Calculated properties

At the MACE-MPA-0 (machine-learned potential) level, trigonal Cd9InSb2 [P-3m1] shows an enthalpy of formation of 0.05 eV atom⁻¹. According to LDA, rhombohedral CdSiF6 [R-3] (+1% biaxial strain in the (10-10) plane) has an energy relative to the unstrained structure of 0.593 meV/atom and a ⟨σ∥⟩ (tension positive) of 0.822 GPa.